Simulation summary

Crystal	Case	Theory	Remark	Energy change on moving the solute from a substitutional site in bulk Al to the segregation site [eV]
Si impurity at the Sigma 11 (332) symmetric tilt boundary about [1$\bar{1}$0] in fcc Al	one solute per 1.12 nm² of GB, occupying the Al site that is most compressed	r2SCAN	this method missed its lab check	-0.02